First-principles data

Task: estimate the r2SCAN+rVV10//rev-vdW-DF2 result for the reaction cyclo[C(CH3)(O)CHCHCHCHCH]* → PhMe* + O* on Mo(110) (remark: not checked against measurements).
Answer: Δ_rE for separately adsorbed species -1.86 eV

Q: What does optB88-vdW//rev-vdW-DF2 give for the reaction RuCp(CO)2* → RuCp(CO)* + CO* on Ru(10-15) (remark: this method puts whole depositions too far uphill)?
A: The Δ_rE for separately adsorbed species is -0.61 eV.